DFT results

- post-reaction complex of the ligand exchange WCl6 + Zn(C2H5)2 → W(C2H5)Cl5 + Zn(C2H5)Cl in the gas phase, multiplicity = 1: ωB97M-V//ωB97X-D3(BJ) (remark: not checked against measurements) ΔH_298 with respect to the isolated reactants -112.1 kJ mol⁻¹
- reaction intermediate of ZrF4 + AlH3 → ZrHF3 + AlH2F (ligand exchange, gas phase), S = 0, new bonds formed and old bonds not yet broken: r2SCAN-D4//ωB97X-D3(BJ) (remark: not checked against measurements) ΔH_298 with respect to the isolated reactants -115.4 kJ mol⁻¹